Simulation summary

YScAu2Si2 (P3m1, no. 156), fixed YScAu2Ge2 cell; HSE06; computed band gap E_g 0.0 eV
Ga4AlSb2As3 (Imm2); HSE06; computed band gap E_g 1.0 eV
BaSr2AlO4F (I4/mcm, no. 140), -2.4% equibiaxial strain in (110); r²SCAN+D3(BJ)-ATM; computed band gap E_g 5.1 eV
In2C3N6 (C2/m); LDA; computed band gap E_g 0.8 eV
ordered InSbS1.5Te1.5 (P2/m, no. 10), +3.6% shear deformation between [100] and [010]; HSE06+D3(BJ); computed band gap E_g 0.0 eV
Sc6As3Sb2Bi (C2/m, no. 12); r2SCAN; computed band gap E_g 0.0 eV
CaMg2Hf9P3 (P-3m1); SCAN; computed band gap E_g 0.0 eV
MgSn3N (Pm-3m); HSE06; computed band gap E_g 0.0 eV
Rb2LaBiS4 (P2/m, no. 10), under 1 GPa pressure; MS2; computed band gap E_g 2.2 eV
Ta7Cu6 (R-3m, no. 166); N12; computed band gap E_g 0.0 eV
BiGaO2S (P4mm); PBEsol; computed band gap E_g 1.2 eV
Fe4SiGe3 (Im-3m); HSE06; computed band gap E_g 0.0 eV
ordered Mg0.25Cd0.25Zn0.5S (R3m, no. 160), -0.75% equibiaxial strain in (0001); HSE06; computed band gap E_g 2.8 eV
CoAu7 (Fm-3m, no. 225); HSE06 (remark: not the ground state); computed band gap E_g 0.0 eV
CoCu4Al2 (R-3m, no. 166); HSEsol; computed band gap E_g 0.0 eV
Zr2WReS8 (Pmm2, no. 25); HSE06; computed band gap E_g 0.0 eV